Calculated properties

Crystal & System & Theory & Remark & Infrared intensity (per cell, field normal to the surface) [km/mol] \\
\hline
SiO$_{2}$(101) (α-cristobalite, 4.9 single silanols/nm²) & band of the O-H stretch of hydrogen-bonded OH bonded to Si (the 2nd highest in wavenumber of 3 such; one mode per cell) at the reacting site after the step O-H* + Si(nPr)(OMe)3 → O-Si(OMe)3* + C3H8, 1.6 nm² supercell & r²SCAN+rVV10 & not checked against measurements; the product may have lower forms & 120 \\